Computed values

Lu2RhNi3 [R-3m] / PET-OMat-S (machine-learned potential) / cell volume per atom 15.3 Å³/atom
CdLa2SiO6 [R-3] / MACE-MPA-0 (machine-learned potential) / cell volume per atom 12.6 Å³/atom
AgTaCl6 [R-3], -0.75% biaxial strain parallel to (0001) / DFT (PBEsol) / cell volume per atom 23.9 Å³/atom
calcium nitride [P6_3/mmc] / MACE-MPA-0 (machine-learned potential) / cell volume per atom 18.9 Å³/atom